{"compound": "α-cristobalite SiO₂(101) with a single-silanol density of 4.9 nm⁻²", "system": "band of the umbrella of CH3 bonded to Si (3 modes per cell) at the reacting site before the step O-SiMe3* + BCl3 → O-BCl2* + SiMe3Cl (earlier: SiMe3(NMe2) binds at O-H and loses NMe2 as HNMe2), 1.6 nm² cell", "method": "rev-vdW-DF2", "remark": "not checked against measurements", "infrared intensity (per cell, field normal to the surface) [km/mol]": 17}